amorphous Al41La31Hf28 oxide / r2SCAN+rVV10 (remark: a learned potential made the glass) / density 6.176 g/cm³ / Young's modulus 117 GPa / mean coordination of the cations 5.76 / mean bond length 2.156 Å / formation energy -3.56 eV/atom
amorphous Ge₂₂Se₇₈ / r2SCAN with HSE06's shift (remark: a learned potential made the glass) / refractive index at 1550 nm 2.449
amorphous Ti₀.₅₉Zr₀.₂₂Bi₀.₁₉O₁.₉₀₅ / r2SCAN+rVV10 (remark: a learned potential made the glass) / density 5.332 g/cm³ / Young's modulus 98.9 GPa / mean coordination of the cations 5.86 / mean bond length 2.060 Å / formation energy -3.07 eV/atom
amorphous Si₀.₈₇Mg₀.₁₃O₁.₈₇ / r2SCAN (remark: a learned potential made the glass) / static dielectric constant 4.40
amorphous Zr70La30 oxide / r2SCAN with HSE06's shift (remark: a learned potential made the glass) / calculated Tauc gap 5.20 eV / refractive index at 633 nm 2.147
amorphous Hf₀.₅₆Zr₀.₄₄O₂ / r2SCAN (remark: a learned potential made the glass) / static dielectric constant 22.4
amorphous Si₀.₅₂Mg₀.₄₈O₁.₅₂ / r2SCAN+rVV10 (remark: a learned potential made the glass) / density 2.769 g/cm³ / Young's modulus 97.3 GPa / mean coordination of the cations 4.42 / mean bond length 1.838 Å / formation energy -2.99 eV/atom
amorphous Si48Se52 / r2SCAN+rVV10 (remark: a learned potential made the glass) / density 3.233 g/cm³ / Young's modulus 29.0 GPa / mean coordination 2.96 / mean bond length 2.317 Å / formation energy -0.259 eV/atom
amorphous Zr65Ti21La14 oxide / r2SCAN+rVV10 (remark: a learned potential made the glass) / density 5.372 g/cm³ / Young's modulus 122 GPa / mean coordination of the cations 6.52 / mean bond length 2.170 Å / formation energy -3.62 eV/atom
amorphous As30Ge24Te26S20 / r2SCAN (remark: a learned potential made the glass) / static dielectric constant 16.2
amorphous Zr₀.₆₆Hf₀.₃₄OxNy (N/(N+O) = 0.4) / r2SCAN (remark: a learned potential made the glass) / static dielectric constant 26.6
amorphous Ta₀.₅₄La₀.₄₆O₂.₀₄ / r2SCAN+rVV10 (remark: a learned potential made the glass) / density 7.308 g/cm³ / Young's modulus 84.5 GPa / mean coordination of the cations 6.59 / mean bond length 2.255 Å / formation energy -3.41 eV/atom
amorphous Ga30In26Zn25Sn19 oxide / r2SCAN with HSE06's shift (remark: a learned potential made the glass) / refractive index at 633 nm 2.022
amorphous Hf₀.₃₁Y₀.₂₉La₀.₂₆Si₀.₁₄OxNy (N/(N+O) = 0.19) / r2SCAN with HSE06's shift (remark: a learned potential made the glass) / calculated Tauc gap 4.00 eV / refractive index at 633 nm 2.094
amorphous In45Zn39Ga10Ge6 oxide / r2SCAN (remark: a learned potential made the glass) / static dielectric constant 14.6
amorphous Nb₀.₈₈La₀.₁₂O₂.₃₈ / r2SCAN+rVV10 (remark: a learned potential made the glass) / mean coordination of the cations 5.79 / mean bond length 2.047 Å / formation energy -2.96 eV/atom
amorphous Ti₀.₇₇Hf₀.₂₃O₂ / r2SCAN with HSE06's shift (remark: a learned potential made the glass) / calculated Tauc gap 4.11 eV / refractive index at 633 nm 2.353
amorphous Zn69Sn24Al7 oxide / r2SCAN (remark: a learned potential made the glass) / static dielectric constant 14.1
amorphous Hf60Ba35Sc5 oxide / r2SCAN+rVV10 (remark: a learned potential made the glass) / density 7.381 g/cm³ / Young's modulus 76.5 GPa / mean coordination of the cations 6.30 / mean bond length 2.350 Å / formation energy -3.57 eV/atom
amorphous Zn₀.₇₃Sn₀.₂₂In₀.₀₅O₁.₂₄₅ / r2SCAN (remark: a learned potential made the glass) / static dielectric constant 13.9
amorphous Ge31Se36S33 / r2SCAN+rVV10 (remark: a learned potential made the glass) / density 3.421 g/cm³ / Young's modulus 13.8 GPa / mean coordination 2.62 / mean bond length 2.305 Å / formation energy -0.226 eV/atom
amorphous Nb50Si50 oxide / r2SCAN (remark: a learned potential made the glass) / static dielectric constant 9.08
amorphous Ge₄₀S₂₃Sb₁₆Se₂₁ / r2SCAN+rVV10 (remark: a learned potential made the glass) / density 4.553 g/cm³ / Young's modulus 34.5 GPa / mean coordination 2.96 / mean bond length 2.474 Å / formation energy -0.110 eV/atom
amorphous La₀.₄₇Ti₀.₂₉Al₀.₁₄Si₀.₁O₁.₆₉₅ / r2SCAN (remark: a learned potential made the glass) / static dielectric constant 20.3
amorphous Sb11As10Ge9Se70 / r2SCAN+rVV10 (remark: a learned potential made the glass) / density 4.576 g/cm³ / Young's modulus 16.0 GPa / mean coordination 2.41 / mean bond length 2.462 Å / formation energy -0.0959 eV/atom
amorphous La₀.₆₅Hf₀.₃₅O₁.₆₇₅ / r2SCAN+rVV10 (remark: a learned potential made the glass) / density 7.169 g/cm³ / Young's modulus 95.4 GPa / mean coordination of the cations 6.51 / mean bond length 2.350 Å / formation energy -3.75 eV/atom
amorphous Co40Fe38Mo12Nb10 / r2SCAN (remark: a learned potential made the glass) / density 8.640 g/cm³ / mean coordination 12.6 / mean bond length 2.626 Å / formation energy 0.150 eV/atom
amorphous Zn₀.₆Sn₀.₄O₁.₄ / r2SCAN (remark: a learned potential made the glass) / static dielectric constant 14.9
amorphous Sb29Ge6Se65 / r2SCAN+rVV10 (remark: a learned potential made the glass) / density 4.964 g/cm³ / Young's modulus 18.5 GPa / mean coordination 2.57 / mean bond length 2.580 Å / formation energy -0.165 eV/atom
amorphous Si62Na31Zr7 oxide / r2SCAN+rVV10 (remark: a learned potential made the glass) / density 2.590 g/cm³ / Young's modulus 58.5 GPa / mean coordination of the cations 4.53 / mean bond length 1.966 Å / formation energy -2.88 eV/atom
amorphous Ge47Sb19Se34 / r2SCAN (remark: a learned potential made the glass) / static dielectric constant 22.1
amorphous In₀.₅₉Ga₀.₄₁O₁.₅ / r2SCAN (remark: a learned potential made the glass) / static dielectric constant 16.2